Simulation summary

Q: What does DFT-PBEsol give for the (010) surface of IrCo4Al5 (No. 65) (d_slab = 10.1 Å)?
A: The vacuum work function is 4.96 eV.

Q: What does r2SCAN+D3(BJ) give for Ba2Ir3O9 (No. 197)?
A: The ΔHf is -1.60 eV atom⁻¹.

Q: What does DFT-r2SCAN give for a neutral Cr-on-Ti antisite in TiCrIr6 (P4/mmm) (32-atom cell)?
A: The DOS within ~0.4 eV of EF is 0.731 states/eV per atom, the spin polarisation near the Fermi level is 28.73 %, the net spin magnetisation per cell is 6.025 μ_B and the maximum local spin moment is 2.356 μ_B.

Q: What does r2SCAN+SOC give for the (110) surface of Heusler MnFe2Ge (d_slab = 4.0 Å)?
A: The total magnetic moment per atom is 2.25 μB per atom.

Q: What does PET-MAD-S 1.6 (machine-learned potential) give for a neutral Ca vacancy in Ca2Pd2Cu4P5 (No. 139) (relative to the pure elements, supercell of 26 atoms)?
A: The formation energy E_f is 3.26 eV.

Task: estimate the SCAN result for a neutral Na interstitial in NaBa2Ni3O6 (No. 69) (24-atom supercell).
Answer: net spin magnetisation per cell 1 μ_B and maximum local spin moment 0.416 μ_B

Task: estimate the PET-OMat-S+D3(BJ) (machine-learned potential) result for KAuBr3 (No. 12).
Answer: ΔHf -1.05 eV atom⁻¹

Task: estimate the r2SCAN+D3(BJ) result for a sheet of Sn2SSe3 (Cm) (1 layer).
Answer: theoretical E_gap 1.16 eV

Task: estimate the DFT-r2SCAN result for La-site Sr (14-fold site) in La5AgPb3 (No. 193) (1 of 20 replaced).
Answer: DOS within ~0.4 eV of EF 0.858 states/eV per atom

Task: estimate the DFT-HSE06 result for a sheet of Hf2ZrTiTe8.
Answer: DOS within ~0.4 eV of EF 0.215 states/eV per atom

Task: estimate the DFT-PBEsol result for Sc3Ga (No. 194).
Answer: DOS within ~0.2 eV of EF 1.644 states/eV per atom

Q: What does TASK give for the (100) surface of HfWS4 (No. 4) (d_slab = 11.3 Å)?
A: The EA is 4.78 eV.

Task: estimate the DFT-HSE06 result for Au2AsPO8 (No. 81).
Answer: atomic volume 13.3 Å3/atom

Task: estimate the DFT-r2SCAN result for YIr4Ge6 (No. 121).
Answer: unit-cell edge length a 6.605 Å, lattice constant c 8.956 Å, density 10.99 g/cm3, average nearest-neighbor distance 2.477 Å and shortest interatomic distance d_min 2.397 Å

Q: What does DFT (LDA) give for the (0001) surface of HfPd3 (No. 166) (d_slab = 18.3 Å) (remark: doubtful: it includes the strain energy of another functional's geometry)?
A: The E_surf is 1.90 J/m².

Task: estimate the r2SCAN-L result for the (001) surface of ZrTaO4 (P21/c) (10.5 Å film) (remark: doubtful: it includes the strain energy of another functional's geometry).
Answer: E_surf 1.18 J/m²